First-principles data

According to r2SCAN meta-GGA, zinc gallate in Imma, orthorhombic has an ε_s of 11. When ZnGa2O4 (spinel, Fd-3m) is measured, the static permittivity is 9.8 (at 9 GHz, depends on ceramic density).
At the r2SCAN meta-GGA level, Be2SnSiP4 in I-4 shows a max. polar LO freq. of 614 cm⁻¹.
According to r2SCAN meta-GGA, NaCd2Zn2P3 in R-3m (remark: without LO-TO splitting) has a highest phonon wavenumber at q = 0 (without LO–TO splitting) of 319 cm⁻¹.
According to r2SCAN meta-GGA, strontium zinc oxide in R-3m, rhombohedral (remark: without LO-TO splitting) has a highest phonon wavenumber at q = 0 (without LO–TO splitting) of 769 cm⁻¹.
At the r2SCAN meta-GGA level, yttrium orthoaluminate in Pnma, orthorhombic (at 300 K) shows a Λ_median of heat-carrying phonons of 81 nm, a v_median of heat-carrying phonons of 4.2 km/s and a median relaxation time of heat-carrying phonons of 14 ps.
At the r2SCAN meta-GGA level, hexagonal NiSe in P63/mmc (remark: without LO-TO splitting) shows a highest phonon wavenumber at q = 0 (without LO–TO splitting) of 208 cm⁻¹.
At the HSE06 + SOC level, electrons in VBO4 in I-4, tetragonal shows a S at carrier concentration 1e+18 cm⁻³ and T = 900 K of -865 μV K⁻¹, a S at carrier concentration 1e+19 cm⁻³ and T = 900 K of -667 μV K⁻¹, a S at carrier concentration 1e+20 cm⁻³ and T = 900 K of -468 μV K⁻¹ and a S at carrier concentration 1e+21 cm⁻³ and T = 900 K of -270 μV K⁻¹.
At the r2SCAN meta-GGA level, La3SbO7 in Cmcm shows an rms vibrational amplitude of lanthanum along a single axis at T = 298 K of 0.073 angstrom, an rms vibrational amplitude of antimony along a single axis at T = 298 K of 0.055 angstrom and an rms vibrational amplitude of oxygen along a single axis at T = 298 K of 0.091 angstrom.